Calculated properties

At the PET-MAD-S 1.6 (machine-learned potential) level, ordered InP0.2Sb0.8 in Imm2, orthorhombic (remark: without LO-TO splitting) shows a highest Γ-point phonon frequency of 296 1/cm.
At the PET-OMat-S (machine-learned potential) level, Al4P2AsSb in R3m, rhombohedral shows a formation enthalpy of -0.42 eV atom⁻¹.
According to HISS, Zn4In3Pd in P4/mmm, tetragonal has a mean atomic volume of 18.8 A^3/atom.
According to CHGNet 0.3.0 (machine-learned potential), Al4AsS3 in I4/mmm, tetragonal (uniaxial [001] strain of +3.6%) has a strain energy per atom of 6.539 meV/atom and a tension-positive uniaxial stress of -0.431 GPa.
At the M06-HF level, SnMgPSb in I2_12_12_1, orthorhombic (lattice fixed to that of MgSnPAs) shows a theoretical minimum direct band gap of 4.968 eV.
According to r²SCAN, InAgRb2I4 in P2/m, monoclinic has an average electron effective mass of 0.47 m0.
At the PET-OMat-S (machine-learned potential) level, AlYB in Cmcm, orthorhombic shows a Voigt–Reuss–Hill shear modulus of 51.67 GPa, a polycrystalline Young's modulus (Hill) of 127.7 GPa, a νH of 0.236, a polycrystalline P-wave velocity of 6.126 km s⁻¹, a polycrystalline shear wave velocity of 3.602 km s⁻¹ and a Debye temperature ΘD from the average sound velocity of 456.9 K.
According to GGA-PBEsol, Ba2LaFeO6 in Fm-3m (remark: not the ground state) has a formation enthalpy of -2.50 eV atom⁻¹.
At the GGA-PBEsol level, Pt2PdSb2 in R-3m, rhombohedral shows a bulk modulus of 144 GPa.
At the r²SCAN level, ZrAg3NaS4 in P-43m, cubic shows an a-axis lattice constant of 6.110 Å, a D_calc of 4.120 g/cm^3 and a mean nearest-neighbour distance of 2.532 Å.
At the r2SCAN+SOC level, AlIn3P3As in Amm2, orthorhombic (lattice fixed to that of Ga3AlP3As) shows a theoretical minimum direct band gap of 1.695 eV.
According to rVV10, NiPdTe4 in P2/m, monoclinic ([001]–[010] shear strain: +4.5%) has a lowest Γ-point phonon frequency excluding acoustic modes (imaginary reported as negative) of 62.20 1/cm.
At the HSE03 level, CaNi2PdZn2 in P-3m1 shows a mean density of states in a window of roughly ±0.2 eV centred on EF of 0.336 states/eV per atom, a Voigt–Reuss–Hill shear modulus of 33.51 GPa, a polycrystalline Young's modulus (Hill) of 88.00 GPa, a C11 of 169.7 GPa, a C12 of 77.33 GPa and a C13 of 45.42 GPa.
At the DFT-LDA level, Zr2Ti in I4/mmm, tetragonal (remark: doubtful: it includes the strain energy of another functional's geometry) shows a formation enthalpy of 0.09 eV atom⁻¹.
According to r²SCAN, RuTaWV in F-43m, cubic has a formation enthalpy of -0.07 eV atom⁻¹.
According to DFT-LDA, HfMoSe2Te2 in P-6m2 has a mean density of states in a window of roughly ±0.2 eV centred on EF of 0.412 states/eV per atom.
According to GGA-PBEsol, BiLaO2Te in I4mm, tetragonal has a bulk modulus of 74 GPa.
According to DFT-LDA, ordered Ta2.5Nb0.5C2 in P4/m, tetragonal has a mean density of states in a window of roughly ±0.2 eV centred on EF of 0.426 states/eV per atom.
According to r²SCAN, Fe7Co2 in P-31m, trigonal (remark: doubtful: the cells may be in different spin or electronic states, so their differences needn't come from the stated change; without LO-TO splitting) has a highest Γ-point phonon frequency of 308 1/cm.
According to HSE06+D3(BJ), YAl3Hf2N4 in Cm has a theoretical band gap of 0.00 eV.
According to r²SCAN, Ga4Co3Mn in P4/mmm, tetragonal (uniaxial [001] strain of +1%) has a mean density of states in a window of roughly ±0.2 eV centred on EF of 0.480 states/eV per atom, a spin polarisation near the Fermi level of 8.61 %, a largest single-site spin moment (m_max) of 3.268 Bohr magnetons, a strain energy per atom of 7.592 meV/atom and a tension-positive uniaxial stress of -2.311 GPa.
At the DFT-LDA level, Cu3Ba2O5 in Cmmm, orthorhombic shows a mean density of states in a window of roughly ±0.4 eV centred on EF of 0.310 states/eV per atom.
At the r²SCAN level, Mn3Nb2Ti in P4/mmm, tetragonal (uniaxial [100] strain of -0.5%) shows a c-axis length of 9.067 Å, a D_calc of 7.985 g/cm^3, a mean nearest-neighbour distance of 2.611 Å, a shortest Mn–neighbor distance in the first coordination shell of 2.604 Å, a longest center-to-vertex distance in the Mn coordination polyhedron of 2.637 Å and a mean transverse strain ε_trans of 0.104 %.
At the HSE06+BSE level, LaCO3F in P-62m, hexagonal ([0001]–[11-20] shear strain: +2.4%) (remark: doubtful) shows a ground-state direct-exciton binding energy of 1.604 eV, an EX (lowest bright state) of 5.548 eV and a refractive index at 589 nm including excitonic effects of 1.783.